{"compound": "HfAu3", "space_group": "Pmmn, no. 59", "system": "with the a axis shorter than b", "method": "r2SCAN + SOC + Boltzmann transport", "remark": "the same calculation in r2SCAN missed its lab check", "a-axis phonon-limited resistivity at 673 K [μΩ cm]": 56.5, "phonon-limited electrical resistivity along b at 673 K [μΩ cm]": 39.1, "ρ_ph along the c axis at 673 K [μΩ cm]": 86.5, "orientationally averaged phonon-limited resistivity at 673 K [μΩ cm]": 54.7}